Calculated properties

PBE0-D3(BJ) run on gaseous SeH(NHtBu) finished: Se-H internuclear separation (center-ligand) = 1.483 Å, Se-N internuclear separation (center-ligand) = 1.836 Å, IAO partial charge of the central Se atom = 0.15 e, atoms-in-molecules (AIM) charge of the central Se atom = 0.45 e